Computed values

Bi2Nb5O4 [I4/mmm] by r2SCAN+rVV10 -> B0 85 GPa
Mg3Zr2S5 [P6_3/mmc] by DFT (r2SCAN) -> modulus of rigidity (G) 68 GPa, E 167 GPa
MgAl2SiN4 [Pmn21], (110) surface by DFT (r2SCAN) -> VBM depth below vacuum 5.06 eV
Ca3AuI5 [P-3m1] by r2SCAN+rVV10 -> modulus of rigidity (G) 8 GPa, E 21 GPa
V3Se3S [P21/m] by DFT (r2SCAN) -> modulus of rigidity (G) 38 GPa, E 90 GPa
ZnGaAlSiN4 [Pc] by hybrid DFT (HSE06) -> total magnetic moment per atom 0.00 Bohr magnetons per atom
ordered Mg0.5Cd0.5Te [P-4m2] by r2SCAN+rVV10 -> formation energy per atom -0.67 eV atom⁻¹
In2WO6 [P4_2/mnm] by DFT (LDA) -> formation energy per atom -2.11 eV atom⁻¹
AgZn7Al7GeP8S8 [R3m] by r2SCANh -> theoretical energy gap including spin-orbit interaction 1.58 eV, mass density 3.42 g/cm3, energy relative to the most stable decomposition products 31 meV per atom
Os3Ge4As3 [Im-3m] by DFT (r2SCAN) -> mass density 10.91 g/cm3, energy relative to the most stable decomposition products 65 meV per atom, cohesive energy 4.94 eV atom⁻¹
Pb12Ti10NbTcO36 [Fmm2] by DFT (r2SCAN) -> modulus of rigidity (G) 44 GPa, E 110 GPa
BaSrW2O8 [I-4] by DFT (r2SCAN) -> total magnetic moment per atom 0.00 Bohr magnetons per atom
Ge2MoO6 [P2_1/c], (011) facet by r2SCAN+U -> VBM depth below vacuum 6.08 eV
BiIn2Te4 [I4/m] by r2SCAN+rVV10 -> theoretical band gap 0.61 eV
Cs8HfMo6O24 [C2/m] by DFT (r2SCAN) -> surface oxygen vacancy formation energy 4.83 eV
(H3O)3(NO2)(NO3)4 [P63] by r2SCAN+rVV10 -> B0 17 GPa